According to DFT (LDA), InB₅N₆ (P3m1, trigonal) has a theoretical energy gap of 0.00 eV.
At the optB86b-vdW level, CrN (I4/mmm, tetragonal) shows a transverse sound velocity vt of the polycrystalline aggregate of 4.823 km s⁻¹ and a θD from elastic constants of 776.6 K.
At the PET-OMat-S (machine-learned potential) level, SnSi₄C₅ (I4̄m2, tetragonal) shows a bulk elastic modulus of 186 GPa.
In the lab, CsCaF3 (Pm-3m) shows a = 4.522 Å (perovskite). At the DFT-r2SCAN level, cubic perovskite CsCaF₃ shows a mass density of 4.144 g/cm3, an average nearest-neighbor distance ⟨dNN⟩ of 2.446 angstrom, a length of lattice vector a of 4.517 angstrom and an avg. NN distance at the Ca site (6 neighbors) of 2.259 angstrom.
At the DFT-PBEsol level, Mn₂RhGa (P4/mmm, tetragonal) shows a magnetic moment of 1.88 μB/atom.
According to DFT-PBEsol, CoAgSi2 (Pmn21) (at 6 GPa) has a length of lattice vector a of 3.087 angstrom, a lattice parameter b of 5.657 angstrom, a lattice parameter c of 6.053 angstrom, a mass density of 7.005 g/cm3, an average nearest-neighbor distance ⟨dNN⟩ of 2.319 angstrom and a shortest bond length from Ag to its first coordination sphere of 2.383 angstrom.
At the DFT-PBEsol level, PtNiCu₂ (Pmm2, orthorhombic) (remark: doubtful: it includes the strain energy of another functional's geometry) shows a formation energy per atom of -0.03 eV atom⁻¹.
At the PW91 level, a nanosheet of Mo₃Se₅S (-0.75% biaxial strain in its plane) (remark: doubtful) shows an ionisation energy of 5.53 eV.
At the vdW-DF-cx level, Hf₃SnSe₈ (C2/m, monoclinic) shows a volume of 25.1 Å³ per atom.
At the WC level, MgCdZn₂Si₂O₈ (C2, monoclinic) (-1% biaxial strain in the (010) plane) shows a me* of 0.34 mₑ.
According to SevenNet-0 (machine-learned potential), LiBPbO₄ (I4̄, tetragonal) has a C44 of 31.04 GPa, a νH of 0.293, a longitudinal sound velocity vl (polycrystalline) of 4.037 km s⁻¹, a transverse sound velocity vt of the polycrystalline aggregate of 2.184 km s⁻¹ and a θD from elastic constants of 314.8 K.
At the DFT-PBEsol level, Mg₆ZnO₇ (C2/m, monoclinic) (+1% biaxial strain in the (100) plane) shows a length of lattice vector a of 9.850 angstrom, a lattice parameter b of 3.015 angstrom, a lattice parameter c of 9.037 angstrom, a mass density of 4.021 g/cm3, an average nearest-neighbor distance ⟨dNN⟩ of 2.113 angstrom and a shortest bond length from Zn to its first coordination sphere of 2.142 angstrom.
At the CHGNet 0.3.0 (machine-learned potential) level, Sc₃In₂N₅ (R3̄m, rhombohedral) shows a volume of 12.1 Å³ per atom.
At the DFT-r2SCAN level, CaNi3Cr4O12 (Im-3) shows a maximum local spin moment of 2.580 μ_B.
According to GLLB-SC, Al₈Se₅S₃ (Pm, monoclinic) (+2.4% biaxial strain in the (001) plane, other dimensions held) has a hole eff. mass (directional harmonic avg.) of 0.598 mₑ.
According to DFT-PBEsol, ZrTi₃MoN₅ (R3m, rhombohedral) (-0.8% biaxial strain in the (0001) plane) has a DOS within ~0.2 eV of EF of 0.370 states/eV per atom, an elastic strain energy of 2.019 meV per atom and an average in-plane normal stress (+ tensile, − compressive) of -4.049 GPa.